Computed values

Crystal	Case	Functional	Valence band maximum below the vacuum level [eV]
gallium telluride	freestanding sheet, biaxial strain ε∥ = +1.5%	DFT-HSE06	5.65